DFT results

gaseous ScF⁻, anion of: scandium monofluoride
functional: ωB97M-V//ωB97X-D3(BJ)
spin multiplicity of the ground state: 2

gaseous Mo(OMe)3⁻, anion of: trimethoxomolybdenum
functional: ωB97M-V//ωB97X-D3(BJ)
spin multiplicity of the ground state: 3

gaseous AlCl2(NH3)⁻, in loosely held pieces, anion of: amminedichloroaluminium
functional: ωB97M-V//ωB97X-D3(BJ)
spin multiplicity of the ground state: 1

gaseous ReBr4, name: rhenium tetrabromide
functional: ωB97M-V//ωB97X-D3(BJ)
spin multiplicity of the ground state: 4

gaseous RuCpCl(CO)2
functional: ωB97M-V//PBE0-D3(BJ)
ground-state spin multiplicity: 1

gaseous CuMe2⁻, anion of: dimethylcopper
functional: ωB97M-V//ωB97X-D3(BJ)
spin multiplicity of the ground state: 1

gaseous MeCp⁻, anion of: methylcyclopentadienyl radical
functional: ωB97M-V//ωB97X-D3(BJ)
spin multiplicity of the ground state: 1

gaseous ReBr⁻, anion of: rhenium monobromide
functional: ωB97M-V//ωB97X-D3(BJ)
spin multiplicity of the ground state: 6

gaseous TaMeCl2⁻, anion of: dichloro(methyl)tantalum
functional: ωB97M-V//ωB97X-D3(BJ)
remark: a ground state's spin is unsure
spin multiplicity of the ground state: 2

gaseous Ru(allyl)(CO)3⁻, anion of: (allyl)tricarbonylruthenium
functional: ωB97M-V//ωB97X-D3(BJ)
spin multiplicity of the ground state: 1

gaseous Ir(acac)(cod), acac: acetylacetonate, cod: 1,5-cyclooctadiene
functional: ωB97M-V//PBE0-D3(BJ)
ground-state spin multiplicity: 1

gaseous Cu(OMe)⁺, cation of: methoxocopper
functional: ωB97M-V//ωB97X-D3(BJ)
spin multiplicity of the ground state: 2

gaseous CI⁻, anion of: iodomethylidyne radical
functional: ωB97M-V//ωB97X-D3(BJ)
spin multiplicity of the ground state: 3

gaseous Hf(NMe2)2(OiPr)⁺, cation of: bis(dimethylamido)(isopropoxo)hafnium
functional: ωB97M-V//ωB97X-D3(BJ)
spin multiplicity of the ground state: 1

gaseous [Re(CO)5]2
functional: ωB97M-V//PBE0-D3(BJ)
ground-state spin multiplicity: 1

gaseous Hf(SH)2, name: bis(sulfanyl)hafnium
functional: ωB97M-V//ωB97X-D3(BJ)
spin multiplicity of the ground state: 1

gaseous SnH2Me⁻, anion of: dihydrido(methyl)tin
functional: ωB97M-V//ωB97X-D3(BJ)
spin multiplicity of the ground state: 1

gaseous NiPr⁻, anion of: isopropylnitrene
functional: ωB97M-V//ωB97X-D3(BJ)
spin multiplicity of the ground state: 2

gaseous PtBr3⁺, cation of: platinum tribromide
functional: ωB97M-V//ωB97X-D3(BJ)
spin multiplicity of the ground state: 1

gaseous CrF3, name: chromium trifluoride
functional: ωB97M-V//ωB97X-D3(BJ)
spin multiplicity of the ground state: 4

gaseous WO2(NMe2)⁻, anion of: (dimethylamido)dioxotungsten
functional: ωB97M-V//ωB97X-D3(BJ)
spin multiplicity of the ground state: 1

gaseous MoEtCl3⁺, rearranged, cation of: trichloro(ethyl)molybdenum
functional: ωB97M-V//ωB97X-D3(BJ)
spin multiplicity of the ground state: 2

gaseous Co(OMe)2, name: dimethoxocobalt
functional: ωB97M-V//ωB97X-D3(BJ)
spin multiplicity of the ground state: 4

gaseous W(CO)5(PH3)
functional: ωB97M-V//PBE0-D3(BJ)
ground-state spin multiplicity: 1

gaseous [MnI2]2
functional: ωB97M-V//PBE0-D3(BJ)
remark: spin-contaminated; a ground state's spin is unsure
ground-state spin multiplicity: 1

gaseous MoCl(PMe3)⁺, cation of: chloro(trimethylphosphine)molybdenum
functional: ωB97M-V//ωB97X-D3(BJ)
spin multiplicity of the ground state: 5

gaseous Au(PH3)⁻, anion of: (phosphine)gold
functional: ωB97M-V//ωB97X-D3(BJ)
spin multiplicity of the ground state: 1

gaseous CoBr(CO)⁻, anion of: bromo(carbonyl)cobalt
functional: ωB97M-V//ωB97X-D3(BJ)
remark: spin-contaminated
spin multiplicity of the ground state: 2

gaseous OsOCl4⁻, anion of: tetrachlorooxoosmium
functional: ωB97M-V//ωB97X-D3(BJ)
spin multiplicity of the ground state: 2

gaseous RhOCl(PF3)
functional: ωB97M-V//ωB97X-D3(BJ)
ground-state spin multiplicity: 3

gaseous IrCp(SMe2), name: (cyclopentadienyl)(dimethyl sulfide)iridium
functional: ωB97M-V//ωB97X-D3(BJ)
remark: a ground state's spin is unsure
spin multiplicity of the ground state: 1

gaseous GeF
functional: ωB97M-V//PBE0-D3(BJ)
ground-state spin multiplicity: 2